crystal, symmetry, method, ΔEf [eV/atom]
AgCu, #166, AM05, 0.12
Pt3Cu, P4/mmm, TPSS, -0.07